Simulation summary

We ran HSE06 on In5SbAs4 in I4/mmm (at 1 GPa) and found that its N(E) within ~0.2 eV of EF is 0.441 states/eV per atom.
When tetragonal AuMgSrSi₂ in I4̄m2, no. 119 is calculated with MACE-MPA-0 (machine-learned potential) (remark: without LO-TO splitting), the highest optical phonon frequency at Γ is 375 cm-1.
When orthorhombic AgNi in Pmma, no. 51 (nonmagnetic calculation) is calculated with LDA (remark: doubtful: it includes the strain energy of another functional's geometry), the E − E(FM start) is 2.27 meV per Ni atom.
When tetragonal In₃Sc₄N₇ in I4/mmm, no. 139 (I4/mmm atomic arrangement with 38% mixed pairs) is calculated with vdW-DF-C09, the calculated minimum direct energy gap is 0.517 eV.
When Cd4SnO5 in I4/mmm is calculated with MACE-MPA-0 (machine-learned potential), the C44 is 31.40 GPa, the polycrystalline Poisson's ratio ν (Hill average) is 0.360, the longitudinal acoustic velocity (polycrystalline average) is 4.479 km/s, the shear sound speed (polycrystalline) is 2.097 km/s and the θD^el is 290.0 K.
When PbSb2O6 in Pmma is calculated with PBEsol, the formation energy from the elements is -1.30 eV/atom.
We ran PET-OMat-S (machine-learned potential) on tetragonal ZnPt₆Sb in P4/mmm, no. 123 (biaxially strained by -1.2% in the (001) plane) and found that its E_strain is 3.015 meV atom⁻¹ and its average in-plane stress (tensile positive) is -2.615 GPa.
When monoclinic Al₃InN₂As₂ in Cm, no. 8 (at a pressure of 6 GPa) is calculated with LAK (remark: doubtful: the gap is so narrow that the bands may be crossed or inverted), the calculated minimum direct energy gap is 0.721 eV.